Simulation summary

Task: estimate the r²SCAN with HSE06 band edges result for a rhodium substitutional on lead (Rh(Pb)) in PZT 50/50 (Pb2ZrTiO6) (R3m, #160) (substitutional site 3a, coordination number 9 with O ligands, mean bond length at the site 2.77 Å) (remark: a charge may not be stable; such peaks were too low in GaN).
Answer: peak photon energy emitted if electron capture by the 0 charge state is radiative 1.52 eV

Q: What does r²SCAN+rVV10 with HSE06 band edges give for an iodine substitutional on antimony (I(Sb)) in aluminum antimonide (AlSb) (F-43m, #216) (remark: such peaks were too low in GaN)?
A: The luminescence band maximum for radiative capture of a hole by the defect with charge 0 is 0.95 eV.

Q: What does r²SCAN with HSE06 band edges give for an arsenic interstitial defect (As(i)) in 4H-silicon carbide (remark: a lower state may be missing; the guest may have taken a host atom's site; such peaks were too low in GaN)?
A: The peak photon energy emitted if electron capture by the +2 charge state is radiative is 1.59 eV.

Q: What does r²SCAN with HSE06 band edges + a polaron self-interaction correction give for a gadolinium substitutional on hafnium (Gd(Hf)) in hafnon (hafnium silicate) (remark: such peaks were too low in GaN; this method missed its lab check on levels)?
A: The peak photon energy emitted if electron capture by the 0 charge state is radiative is 5.32 eV.

Task: estimate the r²SCAN with HSE06 band edges result for a bromine substitutional on nitrogen (Br(N)) in silicon carbodiimide nitride (Si2CN4) (Aea2, #41) (site 8b, first coordination shell 1 × C, average site–C distance 1.21 Å) (remark: such peaks were too low in GaN).
Answer: peak photon energy emitted if electron capture by the +2 charge state is radiative 2.01 eV

Task: estimate the r²SCAN with HSE06 band edges result for a boron substitutional on sulfur (B(S)) in ordered ZnSe0.25S0.75 (P-43m, #215) (alloy with an ordered atomic arrangement) (remark: such peaks were too low in GaN).
Answer: peak photon energy emitted if electron capture by the 0 charge state is radiative 1.37 eV

Q: What does r²SCAN+rVV10 with HSE06 band edges give for an iodine substitutional on sulfur (I(S)) in 3R-molybdenum disulfide (R3m, #160) (substitutional site 3a, coordination number 3 with Mo ligands, mean bond length at the site 2.40 Å) (remark: such peaks were too low in GaN; this method missed its lab check on levels)?
A: The luminescence band maximum for radiative capture of a hole by the defect with charge 0 is 0.97 eV.